An N dangling bond (backed by two Si and one Al) (charge 0; spin moment 1 μB; 1.1 Å into the amorphous Si3N4 from the interface at the metal face (0001) of Al0.25Ga0.75N; nearest its centre are N at 0.0 Å, Si at 1.7 Å and Si at 1.8 Å) in a stack of Si3N4 on the polar faces of Al0.25Ga0.75N was studied in PBEsol on HSE06 geometries (remark: atoms' shifts narrowly missed their lab check; one small model of the interface; the carrier is trapped on other atoms nearby), where its initial-state N 1s BE shift due to the defect for the atom with the higher of 2 distinct values 2.8 Å from its center equals -0.04 eV, its defect-induced N 1s core-level binding energy shift (initial-state approximation, mean of 2 atoms at 2.9 Å from the defect centre, lower-valued of 2 groups there) equals -0.13 eV, its initial-state N 1s BE shift due to the defect for the atom with the higher of 2 distinct values 2.9 Å from its center equals -0.07 eV, its initial-state N 1s core-level shift (CLS) in binding energy due to the defect for a single atom at 3.0 Å from its centre (lower in value of 2 inequivalent sites there) equals -0.15 eV, its initial-state N 1s BE shift due to the defect for the atom with the higher of 2 distinct values 3.0 Å from its center equals -0.01 eV and its defect-induced initial-state Ga 2p core-level shift for one atom 3.0 Å from the defect center equals 0.00 eV.